We ran r²SCAN on AlLaSi (P-6m2) and found that its resistivity × MFP, worst axis is 49.5 ×10⁻¹⁶ Ω m².

When F4Hg2Pd (Immm) is calculated with r2SCAN+rVV10, the cell volume per atom is 17.2 Å³/atom.

When Cu2ZnZr (Fm-3m) is calculated with r²SCAN, the interband ε_2 at 3 eV is 13 and the interband ε_2 at 5 eV is 14.

We ran r²SCAN on Mn4GeAs3 (Pmm2) and found that its cell volume per atom is 17.1 Å³/atom.

When Ge3Ir4Sr2Ta (P-4m2) is calculated with r²SCAN, the shortest Ir–Ge bond length is 2.49 angstrom, the shortest Ta–Ir bond length is 2.56 angstrom and the shortest Sr–Ge bond length is 3.24 angstrom.

We ran r²SCAN on La3NiWO6S3 (P63/m) and found that its Ni local moment is 0.69 μB and its S local moment is 0.05 μB.

We ran r2SCAN+rVV10 on RhBr2Cl (Fddd) and found that its density of states effective mass for electrons is 8.2 m₀, its conduction-band effective DOS at 300 K is 5.9e+20 cm⁻³, its gap to the next-higher conduction band is 0.00 eV, its effective mass of holes is 4.3 m₀, its density-of-states mass m_d* for holes is 6.5 m₀ and its effective density of states in the valence band at 300 K is 4.2e+20 cm⁻³.

When Ca2Ge5Pt3 (Ibam) is calculated with r²SCAN, the ratio of absorption cross-section to particle volume for a small sphere suspended in water at wavelengths of 400 to 700 nm is 18 μm²/μm³ and the ratio of absorption cross-section to particle volume for a small sphere suspended in water at wavelengths of 700 to 1350 nm is 5.5 μm²/μm³.

We ran r²SCAN on Mg2Al4Si5O18 (P1) and found that its energy above the convex hull is 23 meV per atom, its cohesive energy is 6.30 eV atom⁻¹ and its theoretical density is 2.50 g/cc. When Mg2Al4Si5O18 (cordierite (beta)) is measured, the density is 2.6 g/cm³.

When F6RbZn2 (P-31m) is calculated with r²SCAN, the mean Bader basin volume V_Bader of Rb is 27.1 Å^3, the mean Bader basin volume V_Bader of Zn is 8.0 Å^3 and the mean Bader basin volume V_Bader of F is 15.6 Å^3.

When Fe4SnV (F-43m) is calculated with r²SCAN, the mean atoms-in-molecules (AIM) charge on V is 0.89 e, the mean atoms-in-molecules (AIM) charge on Fe is -0.17 e and the mean atoms-in-molecules (AIM) charge on Sn is -0.20 e.

We ran r²SCAN on the 99Ru Mössbauer parameters of CRu2SiY (Cmcm) and found that its Ru isomer shift relative to Ru metal is -0.12 mm/s, its signed quadrupole coupling constant (QCC) of Ru is -0.65 mm/s, its main component V_zz of the EFG tensor at Ru is -8.42 ×10²¹ V/m² and its η_Q(Ru) is 0.52.

We ran r²SCAN on Pd15CuBi4 (P4/mmm) and found that its mean Bader basin volume V_Bader of Pd is 16.4 Å^3, its mean Bader basin volume V_Bader of Cu is 11.8 Å^3 and its mean Bader basin volume V_Bader of Bi is 18.6 Å^3.

When Zr5Au3S (P63/mcm) is calculated with r²SCAN, the resistivity × MFP, worst axis is 40.3 ×10⁻¹⁶ Ω m² and the degree of spin polarization of the current is 4 %.

We ran r²SCAN on As2BaO8Pt (C2/m) and found that its cell volume per atom is 14.5 Å³/atom.

We ran r²SCAN on CScSnTi (P63mc) and found that its formation enthalpy is -0.79 eV atom⁻¹.

We ran r2SCAN+U on CaCu2V2O8 (P21/c) and found that its shortest V–O bond length is 1.68 angstrom, its shortest Cu–O bond length is 1.91 angstrom and its shortest Ca–O bond length is 2.29 angstrom.

When Fr2Pb2O3 (I213) is calculated with r2SCAN+rVV10 shifted to the HSE06 gap, the long-wavelength index of refraction is 2.13, the electronic part of the relative permittivity (ε_el) is 4.56, the n at 589 nm is 2.29, the direct absorption onset at α = 1 μm⁻¹ is 2.51 eV, the theoretical absorption onset relative to the band gap is 0.02 eV and the direct absorption onset at α = 10 μm⁻¹ is 3.33 eV.

When TlInSiF6 (P3m1) is calculated with HSE06, the theoretical bandgap is 4.99 eV.

When PdP4 (P21/c) is calculated with r²SCAN, the single-crystal elastic constant C46 is -7.9 GPa.

When As3O14Sr5 (P63/m) is calculated with HSE06, the highest O on-site moment magnitude within atom-centered spheres is 0.34 μB.

When Eu2B5O9(OH)·H2O (P1) is calculated with r2SCAN shifted to the HSE06 gap, the long-wavelength index of refraction is 1.66, the electronic part of the relative permittivity (ε_el) is 2.76, the n at 589 nm is 1.68, the long-wavelength refractive-index anisotropy is 0.031, the double refraction for 589 nm light is 0.031 and the reciprocal dispersive power is 40.

We ran r2SCAN+U+rVV10 on Cl2CoO3Sb2 (P-1) and found that its Neel temperature is 5.3 K, its molecular-field ordering temperature is 15 K, its Curie–Weiss θ is -15 K, its spin wave (SW) bandwidth W_SW is 2.7 meV and its largest spin-wave velocity is 2.0 km s⁻¹.

We ran r²SCAN on CoFeTi2 (P4/mmm) and found that its cell volume per atom is 13.3 Å³/atom.